Calculations on a single Ag atom adsorbed at the B step edge (triangular microfacet) of Ir(111) with r2SCAN+rVV10 yield a nearest-neighbor Ir distance at the step foot of 2.75 Å, a Bader atomic charge at the step foot of 0.21 e and a Hirshfeld spin moment, absolute value, at the step's foot of 0.00 μ_B.